Compound; System; Method; d_min(C–N) at the defect [angstrom]
h-BN; Be_B–C_B, experimental lattice parameters, charge state 0, Cs symmetry; DFT (PBEsol); 1.327